Computed values

Formula	Symmetry	Case	Method	Remark	Result
CaTiO₃ perovskite (1 In replacing Ti, 1 H interstitial, 8-f.u. cell)	-	lowest arrangement found, stress-free, space group P1, pseudocubic axes a ≤ b ≤ c	DFT (PBEsol)	the same calculation in PBEsol on the r2SCAN+rVV10 structure missed its lab check	optical dielectric constant ε_opt (E ∥ a) 5.61; ε_∞ (E ∥ b) 5.50; c-axis electronic dielectric constant 5.46
AlN	P6₃mc	substitutional Co on the Al site at a pure-edge threading dislocation (b = a), Burgers vector 1/3⟨11-20⟩, line along [0001], glide plane (1-100), core structure: 4 ring, one defect per 10.0 Å of line	HSE06 on r2SCAN geometries	not checked against measurements	lowest-formation-energy charge state in the dislocation core, E_F at midgap -1 e; most stable charge state in the bulk with the Fermi level at mid-gap -1 e; (+1/0) transition level above the bulk valence band maximum for the defect at the dislocation core 0.73 eV; (0/-1) transition level above the bulk valence band maximum for the defect at the dislocation core 2.06 eV; bulk defect level (+1/0) above E_v 0.56 eV; bulk defect level (0/-1) above E_v 2.11 eV
missing O atom with N added, near the boundary of amorphous Al₂O₃ on amorphous InGaZnO₄	-	1.2 Å into the amorphous Al2O3 from interface 1	HISS	one site in one model; the passivant doesn't stay bonded at the defect; includes a wider rearrangement of the stack; an unsure charge correction; its depth differs with its charge; the same calculation in HSE06 missed its lab check	(+5/+4) charge transition level above the VBM of amorphous InGaZnO₄ 1.20 eV
amorphous SiO₂ with 4.1 OH/nm²	-	band of the O-H stretch of hydrogen-bonded OH bonded to Si (the higher in wavenumber of 2 such; one mode per cell) at the reacting site after the step O-H* + O-Hf(OH)3* → (O)2Hf(OH)2* + H2O (earlier: HfCl4 binds at O-H and loses Cl as HCl, then H2O replaces the grafted group's Cl with OH, releasing HCl (three times)), 1.5 nm² cell	r2SCAN+rVV10	such values missed their lab check in r2SCAN+rVV10; one small patch, and a learned potential made the glass; the product may have lower forms; rough for a hydrogen-bonded group	Morse-corrected vibrational frequency 3168 cm^-1
bare monoclinic HfO2(-111)	-	Ge atom (in Cl3Ge; bonded to 3 Cl, and to O of the surface) of reacted GeCl4 (split into Cl3Ge (on Hf and O) and Cl (on Hf)), coverage 0.76 per nm²	HSE06 ΔSCF on r2SCAN+rVV10 geometries	its lab check passed, but had no case like this; a 3p hole stands in for the 3d one; other products may be lower; less sure, as electrons probably drifted into a level that the hole pulls down	binding energy E_b of the germanium 3d5/2 level with respect to the vacuum level of the surface without adsorbates (calibrated to one measured line) 38.43 eV
V_Si–H complex near the interface of Si₃N₄ on Si(001)	-	1.2 Å into the Si from interface 1	HSE06 hybrid DFT	one site in one model; the passivant doesn't stay bonded at the defect; its rebonding leaves an atom further out short of a bond; its depth differs with its charge	total spin moment in charge state 0 1 μB; shortest interatomic distance from the H atom to a bonded neighbour, N, charge state 0 1.015 Å; IAO charge of the H atom, charge state 0 0.32 e; highest Hirshfeld atomic spin density, on Si, q = 0 0.45 μB
amorphous In-Zn oxide (In:Zn = 1:2)	-	mean spectrum of 8 random O atoms, defect-free, quenched sample 1, 1 eV broadening, energy scale calibrated to ZnO's measured peak	r2SCAN with a full core hole	not checked against measurements; a learned potential made the glass	σ_peak (O K-edge absorption, 1st of 2 peaks) 0.95 Mb; O K-edge XAS peak cross-section (peak 2 of 2) 0.74 Mb
vacuum-separated ZrO₂ (001) slab containing 6 cation planes and constructed from the antipolar orthorhombic structure (space group Pbca)	-	indexed on a 10.1 × 5.3 × 5.1 Å cell, bare, doped with 2 N for O and 1 O vacancy per 53 Å² cell, dopants in the second cation layer	r2SCAN+rVV10	not checked against measurements; includes a lasting rearrangement of the host; includes a move of the O vacancy to the surface	layer-resolved mean bond-vector change on doping, cation layer 1 from the dopant side 0.79 Å; layer-resolved mean bond-vector change on doping, cation layer 2 from the dopant side 0.85 Å; layer-resolved mean bond-vector change on doping, cation layer 3 from the dopant side 0.38 Å; layer-resolved mean bond-vector change on doping, cation layer 4 from the dopant side 0.06 Å; layer-resolved mean bond-vector change on doping, cation layer 5 from the dopant side 0.03 Å; layer-resolved mean bond-vector change on doping, cation layer 6 from the dopant side 0.02 Å
GaAs	F-43m	ordered alloy with N on 1 of 8 As sites, neutral Ga8As7N cell of symmetry F-43m, in tension along [111], other stresses relaxed	r2SCAN meta-GGA	the structure may change to another form before the highest stress	strain energy at 20.3% tensile strain 181.9 meV per atom; strain energy at 21.6% tensile strain 198.2 meV per atom
gaseous CHBr2	-	name: dibromomethyl radical	binary-encounter-Bethe (BEB) theory on G0W0 levels//ωB97X-D3(BJ)	not checked against measurements	total electron-impact ionization cross section Q_ion(70 eV) 10.9 Å²; total electron-impact ionization cross section Q_ion(100 eV) 10.2 Å²; total electron-impact ionization cross section Q_ion(200 eV) 7.68 Å²; total electron-impact ionization cross section Q_ion(500 eV) 4.32 Å²; total electron-impact ionization cross section Q_ion(1000 eV) 2.57 Å²
W-for-Ga substitution with extra H near the interface of a-SiO₂ capping a-InGaZnO₄ (model 2)	-	6.8 Å into the amorphous InGaZnO4 from interface 1	HSE06 hybrid DFT	one site in one model; includes a wider rearrangement of the stack; an unsure charge correction; not checked against measurements	E_B, positive when bound, relative to interstitial H 5.0 Å deep in amorphous InGaZnO₄, E_F = E_VBM of amorphous InGaZnO₄ 0.10 eV; E_bind (> 0 if bound) relative to interstitial H 5.0 Å into amorphous InGaZnO₄, E_F at mid-gap (a-InGaZnO₄) 0.10 eV; binding energy (positive if bound) relative to interstitial H 5.0 Å into the amorphous InGaZnO₄, Fermi level at the CBM of amorphous InGaZnO₄ 0.10 eV
gaseous CF3CF2CHF2	-	name: 1,1,1,2,2,3,3-heptafluoropropane	binary-encounter-Bethe (BEB) theory on G0W0 levels//ωB97X-D3(BJ)	not checked against measurements	total electron-impact ionization cross section Q_ion(200 eV) 11.7 Å²; total electron-impact ionization cross section Q_ion(500 eV) 7.87 Å²; total electron-impact ionization cross section Q_ion(1000 eV) 5.04 Å²
wurtzite GaN	P6₃mc	fluorine on the nitrogen site next to zinc on the gallium site, charge 0, spin 1/2, about C1 symmetry, nucleus: N with 4 Ga at 1.94 to 1.96 Å, 1.96 Å from the atom with the most spin, the higher in isotropic coupling's size of 2 such	HSE06 hybrid DFT	this charge is never the stable one	principal component of A(¹⁴N) with the smallest absolute value 26.5 MHz; nitrogen-14 hyperfine interaction tensor eigenvalue with the middle absolute value 26.6 MHz; principal ¹⁴N hyperfine coupling constant of largest magnitude 35.0 MHz; core-polarization contribution to the ¹⁴N isotropic hyperfine coupling constant -2.29 MHz
diamond cubic Si	Fd-3m	interstitial Re, charge 0, spin 1/2, about D2 symmetry, nucleus: Si with 4 Si at 2.35 to 2.39 Å and 1 Re at 2.72 Å, 2.72 Å from the atom with the most spin, mean of 2 alike, the higher in axial coupling's size of 2 such	PBEsol on HSE06 geometries	not a gapped ground state in this method; rough, as it's sensitive to the k-mesh; the isotropic part lacks core polarization	isotropic hyperfine constant a(²⁹Si) 4.05 MHz; A_dip(²⁹Si) (A∥ = A_iso + 2A_dip) -0.11 MHz
hydroxylated β-Ga2O3(010), with 5.8 terminal OH and 5.8 bridging OH per nm²	-	C atom (bonded to 3 H and O) of intact adsorbed MeOH, coverage 0.73 per nm²	PBEsol ΔSCF on r2SCAN+rVV10 geometries	not checked against measurements	C 1s core-level shift (CLS) with respect to carbon bonded to 3 H and one O in the free methanol molecule -0.70 eV
amorphous In-Ga-Zn oxide (In:Ga:Zn = 1:4:1)	-	Zn atom (bonded to 4 O; 3.73 Å from the defect) at an O vacancy (charge 0; the missing O was bonded to 3 Ga; nearest metals Ga at 1.2 Å, Ga at 1.7 Å, Ga at 3.0 Å, Zn at 3.1 Å and Ga at 3.5 Å)	LAK on r2SCAN geometries	such values missed their lab check; a learned potential made the glass	⁶⁷Zn NMR quadrupolar coupling parameter C_Q 19.2 MHz
a-In-Si-O (In:Si = 14:1) containing an H_i defect	-	-	HISS	a learned potential made the glass; not checked against measurements	standard deviation over sites of the (+1/-1) transition level (only hydride configurations counted for charge -1) 0.19 eV
gaseous HOCl	-	name: hypochlorous acid	G0W0@ωB97X-D3(BJ)//ωB97X-D3(BJ)	-	ionisation energy of occupied level 1, counted from the highest, degenerate levels grouped 11.2 eV; ionisation energy of occupied level 2, counted from the highest, degenerate levels grouped 12.2 eV; ionisation energy of occupied level 3, counted from the highest, degenerate levels grouped 15.0 eV; ionisation energy of occupied level 4, counted from the highest, degenerate levels grouped 15.8 eV; ionisation energy of occupied level 5, counted from the highest, degenerate levels grouped 18.4 eV
*HCHO → *HCO + *H on CH₂CHCHCH₂*-precovered Mo(110), 1.8 CH₂CHCHCH₂* nm⁻²	-	1.12 nm² cell	harmonic transition-state theory on RPBE//rev-vdW-DF2	the layer has a lower arrangement that the search missed	log10 k_fwd (s⁻¹) at 200 °C 9.7; log10 k_fwd (s⁻¹) at 300 °C 10.3; log10 k_fwd (s⁻¹) at 400 °C 10.8; log10 k_b (s⁻¹ per site, unit coverages) at 300 °C 5.5
MgSiO₃ in non-crystalline form	-	reaction Si-O + H2 → Si-H + H-O of one molecule with one Si-O bond, at one 1.56 Å bond picked for a low transition state, with the attacked Si bonded to 4 O, and the leaving O to 1 Si and 1 Mg at an angle of 144° to the bond	PBE0-D3(BJ) on r2SCAN+rVV10 geometries	a learned potential made the glass; the attacked bond doesn't fully break	theoretical HOMO–LUMO gap of the transition-state cell at Γ 5.02 eV; theoretical product-state energy gap of the cell at the Gamma point 5.78 eV
cleavage of TaF₅* into TaF₄* + F* on an Al₃Ta(110) slab terminated by Al and pre-covered by 3.6 CH₃CH(CH₂)CH₃ per nm²	-	1.4 nm² cell	rev-vdW-DF2	the layer rearranges into a higher form than its reference, and a lower one may exist	r(Ta···F) of the scissile bond in the transition structure 2.40 Å; transition-state imaginary-mode wavenumber with immobile slab atoms, sign dropped 61 cm^-1; net charge on the adsorbate at the saddle point (Bader partitioning) -1.94 e; ZPE difference between transition state and initial state -0.02 eV
H₃O⁺-assisted hydrolysis of Si(CH₃)(OH)₂–CH₃ (a cluster mimicking low-k organosilica) at the Si–C bond in water	-	3 further explicit waters, etchant at 1 mol/L, dissociative path	DLPNO-CCSD(T)/CBS//B3LYP-D4 plus ωB97M-V/SMD solvation	this method missed its lab check; no saddle was found, so a constrained structure stands in for it; probably too high, as the hydronium must stay beside the bond	free energy of the second transition state (formation of the Si–O bond) relative to the isolated reactants at 25 °C 120.4 kJ/mol
overall HfSi(s) deposition reaction from HfI₄(g), SiCl₄(g) and 4 H₂(g), releasing 4 HCl(g) and 4 HI(g)	-	-	rev-vdW-DF2	this method missed its lab check, putting depositions too far uphill	ZPE-uncorrected reaction energy (electronic energies only) 6.29 eV; ΔG_rxn (200 °C, each gas at 1 bar) 4.72 eV; ΔG_rxn (300 °C, each gas at 1 bar) 4.42 eV; ΔG_rxn (400 °C, each gas at 1 bar) 4.12 eV
Ru(0001) with 0.25 ML of O in hcp hollows, (2×2)	-	band of the C-H stretch of CH3 bonded to N (the 4th highest in wavenumber of 4 such; one mode per cell) at the reacting site after the step Hf(NMe2)4 → Hf(NMe2)3* + NMe2*, 1.0 nm² cell	rev-vdW-DF2	not checked against measurements; the product may have lower forms	IR intensity per cell from the dynamic dipole normal to the surface 1.7 km/mol